We ran r2SCAN on langasite-type Ba$_{3}$Ga$_{3}$NbSi$_{2}$O$_{14}$ and found that its shear modulus is 48 GPa and its Young's modulus is 124 GPa.
We ran HSE06 on tetragonal F2 Ir1 N4 [I4$_{1}$/a, No. 88] and found that its calculated least direct gap is 3.23 eV.
We ran r²SCAN+rVV10 on Ag2TiS3 [Cmce] and found that its formation energy is -0.80 eV/atom.
We ran r²SCAN+rVV10 on Li3IrPt4 [P3m1] and found that its density is 14.88 g/cm³, its energy above competing phases is 161 meV/atom, its cohesive energy is 4.95 eV/atom and its states at Fermi level is 0.45 per eV per atom.